- alpha-GaN, Ge replacing Ga complexed with a Ga vacancy defect, charge -1, spin 1/2, about Cs symmetry, nucleus: N with 4 Ga at 1.94 to 1.97 Å, 2.97 Å from the atom with the most spin: HSE06 principal ¹⁴N hyperfine value (smallest in size) 2.68 MHz, principal ¹⁴N hyperfine value (middle in size) 2.72 MHz, principal ¹⁴N hyperfine value (largest in size) 9.19 MHz, core-polarization part of the isotropic ¹⁴N hyperfine coupling -2.03 MHz